Relaxed structures from a DFT study of S on As's site next to a vacancy of In in InGaAs2 (P-4m2)

They can include metastable forms and reference structures, such as a clean host or a free molecule. Learned potentials proposed many of the starting structures, and made any amorphous part.

A periodic cell (As127Ga64In63S, charge -1, net moment 1 μB), relaxed in DD-r2SCAN (8% exact exchange):
255
Lattice="-16.578 0 11.8196 16.578 0 11.8196 0 16.578 -11.8196" pbc="T T T"
As -0.018 14.505 -10.231
As -2.082 16.57 -7.51
In -4.132 12.433 -5.885
In -0.006 12.433 -5.917
In 8.279 16.542 -5.89
In -4.158 16.57 -5.919
As 0.001 6.217 -4.319
As -4.139 10.354 -4.3
As -0.002 10.361 -4.319
As 4.134 10.377 -4.336
As -8.287 14.51 -4.303
As -4.139 14.513 -4.3
As -0.002 14.506 -4.319
As 4.134 14.49 -4.337
As 8.294 14.472 -4.292
Ga 2.073 10.36 -2.967
Ga 6.197 10.439 -2.977
Ga 6.197 14.428 -2.976
Ga 2.073 14.507 -2.967
Ga -6.216 10.355 -2.945
Ga -2.067 10.356 -2.948
Ga -10.358 14.514 -2.946
Ga -6.216 14.512 -2.945
Ga -2.067 14.511 -2.948
S 6.222 12.434 -1.664
As -2.065 8.282 -1.589
As 2.085 8.293 -1.596
As -6.21 12.433 -1.587
As -2.05 12.433 -1.59
As 2.111 12.434 -1.608
As 6.237 16.493 -1.586
As 10.353 16.515 -1.603
As 2.085 16.574 -1.596
As 10.006 12.433 -1.414
In 4.225 12.434 -0.06
In 12.248 12.434 -0.098
In -0.001 4.144 -0.003
In 4.149 4.159 -0.001
In -4.14 8.281 0.004
In 0.012 8.286 -0.001
In 4.163 8.309 -0.002
In 8.31 8.54 0.03
In -8.289 12.433 0.002
In -4.13 12.433 0.002
In 0.034 12.433 -0.004
In 8.31 16.326 0.031
In 12.41 16.543 0.007
In 4.163 16.558 -0.002
As 8.301 10.727 1.525
As 8.301 14.14 1.525
As -4.151 2.055 1.592
As -0.006 2.072 1.595
As 4.145 2.082 1.593
As -8.288 6.164 1.585
As -4.146 6.209 1.598
As 0.006 6.215 1.596
As 4.155 6.232 1.592
As 8.291 6.35 1.565
As -8.287 10.347 1.587
As -12.441 10.357 1.586
As -4.136 10.358 1.593
As 0.022 10.362 1.59
As 4.209 10.386 1.58
As 12.408 10.403 1.586
As -12.441 14.51 1.586
As -8.287 14.52 1.587
As -4.136 14.509 1.593
As 0.022 14.505 1.59
As 4.209 14.481 1.58
As 12.408 14.464 1.586
Ga 6.236 6.251 2.949
Ga 10.349 6.251 2.949
Ga -10.364 10.356 2.943
Ga -2.058 10.361 2.95
Ga 2.114 10.38 2.929
Ga 6.313 10.41 2.938
Ga 10.309 10.412 2.927
Ga 14.473 10.371 2.937
Ga -14.521 14.509 2.94
Ga -10.364 14.511 2.943
Ga -2.058 14.506 2.95
Ga 2.114 14.487 2.929
Ga 6.313 14.458 2.938
Ga 10.308 14.455 2.927
Ga 14.473 14.496 2.937
Ga -2.083 2.069 2.955
Ga 2.07 2.076 2.953
Ga 6.221 2.088 2.952
Ga -6.223 6.207 2.961
Ga -2.071 6.217 2.957
Ga 2.084 6.224 2.954
Ga -6.214 10.359 2.954
Ga -6.214 14.508 2.954
As 2.069 -0.001 4.311
As -6.224 4.126 4.309
As -2.076 4.144 4.318
As 2.078 4.148 4.318
As 6.225 4.164 4.307
As -10.355 8.283 4.307
As -6.226 8.289 4.321
As -2.072 8.292 4.316
As 2.089 8.305 4.302
As 6.231 8.32 4.305
As 10.349 8.322 4.302
As -14.52 12.433 4.295
As -10.36 12.433 4.296
As -6.213 12.433 4.311
As -2.065 12.433 4.306
As 2.086 12.433 4.315
As 14.501 12.433 4.317
As 6.231 16.547 4.305
As 10.349 16.545 4.302
As -2.072 16.575 4.316
As 2.089 16.562 4.302
As 6.204 12.434 4.36
As 10.384 12.434 4.359
In -8.285 0.001 5.911
In -0.009 0 5.902
In 4.149 -0.002 5.9
In -12.422 4.147 5.91
In -4.154 4.149 5.912
In 0 4.148 5.909
In 4.156 4.142 5.91
In 8.289 4.133 5.915
In 12.424 4.14 5.912
In -8.289 4.156 5.915
In -12.429 8.291 5.9
In -8.299 8.325 5.93
In -4.15 8.306 5.917
In 0.01 8.3 5.899
In 4.16 8.299 5.903
In 8.292 8.288 5.911
In 12.42 8.297 5.901
In 16.569 8.289 5.902
In -12.444 12.434 5.873
In -8.294 12.433 5.901
In -4.134 12.433 5.908
In 0.006 12.433 5.903
In 4.141 12.433 5.937
In 8.296 12.433 5.921
In -4.15 16.561 5.917
In 0.01 16.567 5.899
In 4.16 16.568 5.903
As -12.428 2.071 7.501
As -8.287 2.08 7.506
As -4.149 2.071 7.5
As 0.001 2.072 7.501
As 4.156 2.061 7.505
As 8.292 2.053 7.505
As 12.424 2.062 7.505
As -12.422 6.228 7.505
As -8.286 6.236 7.505
As -4.154 6.227 7.505
As 0 6.224 7.498
As 4.15 6.218 7.501
As 8.291 6.209 7.506
As 12.429 6.218 7.5
As -8.284 10.395 7.528
As -4.161 10.374 7.508
As -0.003 10.364 7.504
As 4.141 10.355 7.521
As 8.291 10.357 7.516
As -4.161 14.493 7.508
As -0.003 14.503 7.504
As 4.141 14.512 7.521
Ga 6.23 2.013 8.875
Ga 10.356 2.027 8.885
Ga -10.357 2.096 8.869
Ga -6.217 2.089 8.87
Ga -2.074 2.077 8.862
Ga 2.077 2.068 8.861
Ga -14.501 6.221 8.861
Ga -2.078 6.231 8.863
Ga 2.072 6.217 8.86
Ga 6.221 6.192 8.869
Ga 10.361 6.2 8.87
Ga 14.504 6.212 8.862
Ga -10.348 6.276 8.875
Ga -6.222 6.262 8.885
Ga -2.088 10.379 8.857
Ga 2.063 10.359 8.87
Ga 6.22 10.353 8.874
Ga -6.204 10.51 8.943
Ga -6.204 14.357 8.943
Ga -2.088 14.488 8.857
Ga 2.063 14.507 8.87
As -10.361 0.019 10.23
As -6.214 0.013 10.232
As -2.065 0.007 10.231
As -14.503 4.147 10.222
As 2.075 4.142 10.222
As 6.221 4.104 10.225
As 10.36 4.119 10.226
As 14.503 4.138 10.222
As -10.357 4.185 10.225
As -6.218 4.17 10.226
As -2.075 4.151 10.222
As -2.09 8.3 10.223
As 2.063 8.284 10.229
As 6.217 8.27 10.23
As 10.364 8.276 10.232
As -10.341 8.374 10.233
As -6.225 8.352 10.217
As -2.139 12.433 10.236
As 2.044 12.433 10.231
As 6.211 12.433 10.231
As -2.09 16.567 10.223
In -12.439 0.009 11.818
In -8.288 0.033 11.824
In -4.14 0.008 11.824
In 0.012 0.003 11.819
In 16.56 0 11.815
In -0.001 4.145 11.817
In 4.149 4.13 11.819
In 8.292 4.057 11.826
In 12.431 4.13 11.824
In -8.286 4.232 11.826
In -4.147 4.159 11.824
In -4.168 8.324 11.827
In -0.018 8.289 11.815
In 4.139 8.28 11.818
In 8.29 8.256 11.824
In -0.053 12.433 11.809
In 4.127 12.433 11.814
As 8.291 1.939 13.384
As -8.288 2.125 13.405
As -4.146 2.08 13.418
As 0.006 2.074 13.416
As 4.155 2.057 13.411
As -4.151 6.234 13.411
As -0.006 6.217 13.414
As 4.145 6.207 13.412
As -0.018 10.362 13.408
Ga 6.236 2.038 14.768
Ga 10.349 2.038 14.769
Ga -6.223 2.082 14.78
Ga -2.071 2.072 14.777
Ga 2.084 2.065 14.773
Ga -2.083 6.22 14.775
Ga 2.07 6.213 14.772
Ga 6.221 6.201 14.772
Ga 2.057 10.358 14.759
As -10.355 0.006 16.126
As -6.226 0 16.14
As -2.076 4.145 16.138
As 2.078 4.141 16.137
As 6.225 4.125 16.126
As -6.224 4.163 16.128
As -2.082 8.296 16.129
As 2.069 8.29 16.131
In 0 4.141 17.728
As 0 2.065 19.318
Ga -2.078 2.058 20.683
Ga 2.072 2.072 20.679
As 2.063 0.005 22.048

A periodic cell (As127Ga64In63S, charge -2), relaxed in DD-r2SCAN (8% exact exchange):
255
Lattice="-16.578 0 11.8196 16.578 0 11.8196 0 16.578 -11.8196" pbc="T T T"
As -0.019 14.503 -10.228
Ga 2.057 14.506 -8.877
As -2.083 16.57 -7.51
As 2.07 16.575 -7.504
In -0.016 12.434 -5.921
In 8.279 16.542 -5.878
In -4.165 16.574 -5.923
In 4.147 16.574 -5.91
As -0.001 6.217 -4.317
As -4.146 10.363 -4.318
As -0.003 10.363 -4.319
As 4.138 10.374 -4.321
As -8.287 14.505 -4.321
As -4.146 14.504 -4.318
As -0.003 14.504 -4.319
As 4.138 14.493 -4.321
As 8.294 14.474 -4.278
Ga 2.074 6.223 -2.956
Ga -2.077 10.36 -2.958
Ga 2.07 10.362 -2.96
Ga 6.203 10.427 -2.952
Ga 6.203 14.44 -2.952
Ga -10.355 14.512 -2.96
Ga -6.22 14.51 -2.959
Ga -2.077 14.507 -2.958
Ga 2.07 14.505 -2.96
Ga 10.367 14.368 -2.848
S 6.221 12.434 -1.658
As -2.069 8.286 -1.593
As 2.082 8.292 -1.593
As -6.211 12.433 -1.594
As -2.054 12.434 -1.593
As 2.117 12.433 -1.598
As 6.257 16.512 -1.568
As 10.332 16.535 -1.585
As 2.082 16.575 -1.593
As 9.999 12.433 -1.4
In 12.238 12.433 -0.078
In -0.001 4.144 0.001
In 4.15 4.158 0.003
In -4.144 8.285 0.002
In 0.008 8.29 -0.001
In 4.169 8.309 -0.005
In -8.289 12.433 -0.003
In -4.135 12.433 -0.001
In 0.033 12.434 -0.005
In 4.234 12.434 -0.042
In 12.403 16.543 0.004
In 4.169 16.558 -0.005
In 16.564 16.574 -0.005
In 8.312 8.471 0.107
In 8.312 16.396 0.107
As 8.3 10.704 1.419
As 8.3 14.163 1.419
As -4.154 2.057 1.595
As -0.004 2.069 1.596
As 4.146 2.077 1.594
As -8.289 6.198 1.592
As -4.148 6.214 1.6
As 0.004 6.218 1.597
As 4.157 6.23 1.594
As 8.29 6.27 1.58
As -12.439 10.36 1.589
As -8.287 10.357 1.592
As -4.138 10.361 1.595
As 0.021 10.363 1.592
As 4.223 10.377 1.585
As 12.392 10.393 1.591
As -12.439 14.507 1.589
As -8.287 14.51 1.592
As -4.139 14.506 1.595
As 0.021 14.504 1.592
As 4.223 14.49 1.585
As 12.392 14.474 1.591
Ga -10.365 10.361 2.95
Ga 2.125 10.38 2.922
Ga 6.383 10.369 2.892
Ga 10.238 10.373 2.879
Ga 14.462 10.37 2.93
Ga -10.365 14.506 2.95
Ga 2.125 14.487 2.922
Ga 6.383 14.498 2.892
Ga 10.238 14.494 2.879
Ga 14.462 14.497 2.93
Ga -2.085 2.068 2.954
Ga 2.071 2.074 2.954
Ga 6.22 2.074 2.959
Ga -10.358 6.215 2.959
Ga -6.223 6.221 2.968
Ga -2.073 6.22 2.959
Ga 2.086 6.225 2.952
Ga 6.238 6.23 2.961
Ga 10.346 6.23 2.962
Ga -6.214 10.365 2.962
Ga -2.058 10.364 2.953
Ga -6.214 14.502 2.962
Ga -2.058 14.503 2.953
As -6.22 4.145 4.318
As -2.076 4.144 4.317
As 2.077 4.147 4.317
As 6.221 4.145 4.316
As -10.356 8.292 4.316
As -6.226 8.298 4.331
As -2.074 8.293 4.319
As 2.09 8.305 4.302
As 6.228 8.305 4.304
As 10.352 8.308 4.3
As -14.518 12.433 4.304
As -10.361 12.434 4.308
As -6.213 12.433 4.324
As -2.068 12.434 4.315
As 2.093 12.433 4.31
As 6.228 12.433 4.297
As 10.36 12.433 4.296
As 14.492 12.433 4.311
As -10.356 16.575 4.316
As -6.226 16.569 4.331
As -2.074 16.574 4.319
As 2.09 16.561 4.302
As 6.228 16.562 4.304
As 10.352 16.559 4.3
In -8.285 0.008 5.903
In -0.012 -0.001 5.902
In 0 4.148 5.909
In 4.152 4.138 5.915
In 8.289 4.13 5.92
In 12.428 4.136 5.917
In -12.426 4.151 5.915
In -8.289 4.159 5.92
In -4.15 4.153 5.917
In -12.43 8.293 5.91
In -8.299 8.325 5.941
In -4.148 8.309 5.927
In 0.013 8.301 5.899
In 4.166 8.294 5.9
In 8.292 8.281 5.903
In 12.413 8.293 5.897
In 16.566 8.29 5.902
In -12.443 12.433 5.891
In -8.294 12.433 5.918
In -4.135 12.433 5.926
In 0.015 12.433 5.899
In 4.181 12.433 5.895
In 8.296 12.433 5.885
In 12.405 12.433 5.893
In -4.148 16.558 5.927
In 0.013 16.566 5.899
In 4.166 16.573 5.9
As -12.43 2.071 7.503
As -8.287 2.08 7.508
As -4.147 2.07 7.502
As -0.001 2.072 7.502
As 4.152 2.062 7.511
As 8.292 2.055 7.513
As 12.428 2.063 7.511
As -12.426 6.227 7.511
As -8.286 6.234 7.513
As -4.15 6.226 7.511
As 0.002 6.225 7.499
As 4.148 6.218 7.502
As 8.291 6.209 7.508
As 12.431 6.219 7.502
As -8.284 10.393 7.541
As -4.166 10.371 7.524
As -0.002 10.366 7.504
As 4.147 10.364 7.503
As 8.291 10.362 7.499
As -4.166 14.496 7.524
As -0.002 14.501 7.504
As 4.147 14.503 7.503
Ga 6.227 2.011 8.883
Ga 10.359 2.026 8.893
Ga -14.504 2.073 8.862
Ga -10.358 2.096 8.869
Ga -6.217 2.088 8.871
Ga -2.076 2.077 8.864
Ga 2.074 2.066 8.864
Ga -2.075 6.232 8.866
Ga 2.074 6.216 8.862
Ga 6.22 6.193 8.869
Ga 10.361 6.201 8.871
Ga 14.502 6.212 8.864
Ga -10.351 6.278 8.883
Ga -6.219 6.263 8.893
Ga -2.087 10.38 8.863
Ga 2.072 10.364 8.86
Ga 6.223 10.355 8.86
Ga 10.358 10.357 8.861
Ga -2.087 14.487 8.863
Ga 2.072 14.503 8.86
Ga -6.211 10.499 8.972
As -10.36 0.013 10.225
As -6.216 0.007 10.227
As -2.069 0.003 10.227
As -14.504 4.147 10.226
As 2.074 4.142 10.225
As 6.221 4.111 10.226
As 10.361 4.127 10.228
As 14.503 4.138 10.226
As -10.357 4.178 10.226
As -6.217 4.162 10.228
As -2.075 4.151 10.226
As -6.246 8.332 10.234
As -2.088 8.299 10.227
As 2.067 8.289 10.225
As 6.217 8.276 10.225
As 10.362 8.282 10.227
As -2.145 12.433 10.245
As 2.047 12.433 10.229
As 6.213 12.433 10.224
As -2.088 16.567 10.227
As -10.321 8.355 10.251
In -12.436 0.005 11.816
In -8.289 0.013 11.822
In -4.144 0.004 11.822
In 0.008 -0.001 11.819
In -0.001 4.145 11.82
In 4.15 4.131 11.823
In 8.291 4.102 11.829
In 12.429 4.131 11.828
In -8.286 4.187 11.829
In -4.149 4.158 11.828
In -4.175 8.324 11.823
In -0.014 8.293 11.814
In 4.142 8.284 11.816
In 8.289 8.276 11.822
In -0.052 12.433 11.808
In 4.13 12.433 11.811
As 8.29 2.019 13.4
As -8.289 2.091 13.411
As -4.148 2.075 13.419
As 0.004 2.071 13.417
As 4.157 2.059 13.414
As -4.154 6.232 13.414
As -0.004 6.22 13.415
As 4.146 6.212 13.413
As -0.019 10.364 13.411
Ga -6.223 2.068 14.787
Ga -2.073 2.069 14.778
Ga 2.086 2.064 14.772
Ga 6.238 2.059 14.781
Ga 10.346 2.059 14.781
Ga -2.085 6.221 14.774
Ga 2.071 6.215 14.774
Ga 2.057 10.36 14.762
As -6.22 4.144 16.138
As -2.076 4.145 16.137
As 2.077 4.142 16.137
As 6.221 4.144 16.136
As -2.083 8.297 16.129
As 2.07 8.292 16.135
In 0 4.141 17.728
As 0.002 2.064 19.319
Ga -2.075 2.057 20.686
As 2.067 0 22.044

A periodic cell (As127Ga64In63S, net moment 2 μB), relaxed in r2SCAN:
255
Lattice="-16.6121 0 11.8449 16.6121 0 11.8449 0 16.6121 -11.8449" pbc="T T T"
As -0.001 14.642 -10.309
Ga -2.045 14.565 -8.918
Ga 2.044 14.565 -8.918
In -0.001 8.299 -5.916
In -4.148 12.467 -5.926
In -0.001 12.458 -5.916
In 4.147 12.467 -5.925
In -0.001 16.609 -5.905
As -0.001 6.215 -4.321
As -4.149 10.381 -4.326
As -0.001 10.376 -4.319
As 4.148 10.381 -4.326
As -8.324 14.542 -4.317
As -4.155 14.545 -4.326
As -0.001 14.531 -4.311
As 4.154 14.545 -4.326
As 8.322 14.542 -4.317
Ga -2.077 10.371 -2.956
Ga 2.076 10.371 -2.956
Ga 6.23 10.384 -2.963
Ga -6.242 14.542 -2.963
Ga -2.083 14.532 -2.954
Ga 2.081 14.532 -2.954
Ga 6.241 14.542 -2.963
Ga -2.059 6.19 -2.934
Ga 2.057 6.19 -2.934
As -2.076 8.286 -1.595
As 2.074 8.286 -1.595
As -6.235 12.461 -1.602
As -2.08 12.45 -1.596
As 2.079 12.45 -1.596
As 6.234 12.461 -1.602
As -2.09 16.61 -1.59
As 2.089 16.61 -1.59
In -4.139 4.141 0.002
In 4.138 4.141 0.002
In -8.307 8.305 0.003
In -4.156 8.297 0
In -0.001 8.268 0.004
In 4.155 8.297 0
In 8.305 8.305 0.003
In -0.001 12.443 0.001
In -8.316 12.459 -0.003
In -4.16 12.455 -0.001
In 4.159 12.455 -0.001
In 8.315 12.459 -0.003
In -12.676 16.605 -0.04
In 12.675 16.605 -0.04
In -0.001 4.063 0.066
As -4.078 2.06 1.589
As 4.076 2.06 1.589
As -8.307 6.226 1.603
As -4.152 6.221 1.6
As -0.001 6.184 1.612
As 4.15 6.221 1.6
As 8.305 6.226 1.603
As -12.462 10.392 1.599
As -8.31 10.384 1.602
As -4.159 10.376 1.595
As -0.001 10.357 1.595
As 4.158 10.376 1.595
As 8.309 10.384 1.602
As 12.461 10.392 1.599
As -8.32 14.536 1.597
As -4.162 14.534 1.594
As -0.001 14.528 1.594
As 4.161 14.534 1.594
As 8.318 14.536 1.597
As -12.481 14.55 1.591
As 12.48 14.55 1.591
S -0.001 2.033 1.66
Ga -6.179 2.068 2.953
Ga -2.004 2.109 2.971
Ga 2.003 2.109 2.971
Ga 6.178 2.068 2.953
Ga -10.385 6.227 2.969
Ga -6.228 6.226 2.963
Ga -2.08 6.232 2.97
Ga 2.078 6.232 2.97
Ga 6.227 6.226 2.963
Ga 10.384 6.227 2.969
Ga -14.539 10.401 2.96
Ga -10.389 10.384 2.966
Ga -6.232 10.384 2.965
Ga -2.082 10.378 2.954
Ga 2.081 10.378 2.954
Ga 6.23 10.384 2.965
Ga 10.388 10.384 2.966
Ga 14.538 10.401 2.96
Ga -10.4 14.541 2.952
Ga -6.238 14.536 2.959
Ga -2.082 14.536 2.954
Ga 2.08 14.536 2.954
Ga 6.237 14.536 2.959
Ga 10.399 14.541 2.952
As -2.051 0.02 4.313
As 2.05 0.02 4.313
As -6.222 4.144 4.322
As 6.22 4.144 4.322
As -2.062 4.166 4.341
As 2.061 4.166 4.341
As -10.39 8.304 4.331
As -6.232 8.304 4.325
As -2.078 8.308 4.326
As 2.077 8.308 4.326
As 6.231 8.304 4.325
As 10.389 8.304 4.331
As -14.549 12.481 4.317
As -10.388 12.466 4.323
As -6.227 12.463 4.329
As -2.082 12.455 4.31
As 2.081 12.455 4.31
As 6.226 12.463 4.329
As 10.387 12.466 4.323
As 14.548 12.481 4.317
In -8.302 0.001 5.922
In -4.137 0.012 5.913
In 4.135 0.012 5.913
In 8.301 0.001 5.922
In -8.305 4.143 5.923
In -4.154 4.147 5.929
In 4.152 4.147 5.929
In 8.304 4.143 5.923
In -12.469 8.294 5.933
In -8.309 8.305 5.925
In -4.156 8.308 5.924
In -0.001 8.306 5.924
In 4.155 8.308 5.924
In 8.308 8.305 5.924
In 12.468 8.294 5.932
In -0.001 12.446 5.899
In -8.306 12.466 5.924
In -4.143 12.471 5.931
In 4.142 12.471 5.931
In 8.305 12.466 5.924
In -0.001 16.604 5.914
In -0.001 4.162 5.954
As -12.497 2.056 7.544
As -8.325 2.071 7.53
As -4.16 2.074 7.531
As -0.001 2.074 7.537
As 4.159 2.074 7.531
As 8.324 2.071 7.53
As 12.496 2.056 7.544
As -12.477 6.211 7.536
As -8.31 6.224 7.519
As -4.153 6.23 7.523
As -0.001 6.24 7.538
As 4.152 6.23 7.522
As 8.308 6.224 7.519
As 12.475 6.211 7.536
As -8.306 10.385 7.519
As -4.153 10.386 7.519
As -0.001 10.382 7.516
As 4.152 10.386 7.519
As 8.305 10.385 7.519
As -4.125 14.549 7.533
As 0 14.513 7.484
As 4.124 14.548 7.533
Ga -10.415 2.062 8.889
Ga -6.246 2.074 8.888
Ga -2.082 2.077 8.895
Ga 2.081 2.077 8.895
Ga 6.245 2.074 8.888
Ga 10.414 2.063 8.889
Ga -10.388 6.221 8.885
Ga -6.234 6.229 8.884
Ga -2.081 6.236 8.893
Ga 2.08 6.236 8.893
Ga 6.232 6.23 8.884
Ga 10.387 6.221 8.885
Ga -6.228 10.389 8.884
Ga -2.075 10.394 8.882
Ga 2.074 10.394 8.882
Ga 6.227 10.389 8.884
Ga 10.381 10.384 8.881
Ga -6.2 14.547 8.889
Ga 6.199 14.547 8.889
Ga -2.033 14.599 8.906
Ga 2.032 14.599 8.906
As -10.396 4.146 10.248
As 10.395 4.146 10.248
As -6.239 4.153 10.248
As 6.237 4.153 10.248
As -10.383 8.303 10.243
As -6.232 8.309 10.245
As -2.08 8.317 10.248
As 2.079 8.317 10.248
As 6.231 8.309 10.245
As 10.382 8.303 10.243
As -6.218 12.464 10.248
As -2.072 12.475 10.224
As 2.071 12.475 10.224
As 6.217 12.464 10.248
As -10.494 0 10.27
As -6.276 0 10.255
As 6.275 0 10.255
As 10.493 0 10.27
As -14.561 4.089 10.268
As 14.56 4.089 10.268
As -2.081 4.157 10.253
As 2.08 4.157 10.253
As -1.725 16.582 10.349
As 1.724 16.582 10.349
In -8.381 0 11.843
In -4.183 0 11.844
In -0.001 -0.001 11.846
In 4.182 0 11.844
In 8.379 0 11.843
In -8.318 4.15 11.845
In -4.162 4.155 11.846
In -0.001 4.165 11.847
In 4.16 4.155 11.846
In 8.317 4.15 11.845
In -4.156 8.314 11.847
In -0.001 8.339 11.843
In 4.155 8.314 11.847
In -4.132 12.47 11.841
In -0.001 12.536 11.823
In 4.13 12.47 11.841
As -8.342 2.075 13.446
As -4.17 2.077 13.441
As -0.001 2.082 13.44
As 4.169 2.077 13.441
As 8.341 2.075 13.445
As -4.157 6.234 13.442
As 4.156 6.234 13.442
As -0.001 6.252 13.441
As -0.001 10.433 13.437
Ga -6.251 2.074 14.805
Ga -2.084 2.076 14.799
Ga 2.083 2.076 14.799
Ga 6.249 2.074 14.805
Ga -2.079 6.239 14.802
Ga 2.078 6.239 14.802
As -10.395 -0.001 16.169
As -6.235 -0.001 16.168
As -2.08 0 16.159
As 2.079 0 16.159
As 6.234 -0.001 16.168
As 10.394 -0.001 16.169
As -6.225 4.145 16.178
As 6.224 4.145 16.178
As -2.081 4.157 16.159
As 2.08 4.157 16.159
As -2.073 8.315 16.169
As 2.072 8.315 16.169
In -4.153 -0.001 17.767
In 4.152 -0.001 17.766
In -4.14 4.133 17.782
In 4.139 4.133 17.781
In -0.001 4.151 17.751
As 0 2.078 19.339
Ga -2.024 1.978 20.767
Ga 2.024 1.978 20.767
